Computed values

At the r²SCAN+rVV10 level, a surface O atom (bonded to 3 Al, and to Si of the adsorbate; 2.7 Å below the adsorbate-free surface's top heavy atom; one of 3 alike) beside the adsorbed product of the step O-H* + SiH3(NiPr2) → O-SiH3* + HNiPr2 on chlorinated α-Al2O3(0001), with 5.1 terminal Cl and 5.1 bridging OH per nm² (coverage 0.73 per nm²) (remark: the product may have lower forms) shows a minimum bond distance r<sub>min</sub>(O–Al) of 1.87 Å, a maximum O–Al bond length of 2.01 Å and an O(surface)-Si(adsorbate) bond distance of 1.87 Å.